Simulation summary

Calculations on the B_Si defect near the SiO<sub>2</sub>/4H-SiC(11-20) interface after nitridation of the SiO<sub>2</sub> (1.9 Å into the 4H-SiC from interface 1) with r2SCAN (remark: one site in one model; one charge is only metastable; the same calculation in HSE06 missed its lab check) yield a transition level above valence band of 4H-SiC (+1/0) of -0.29 eV.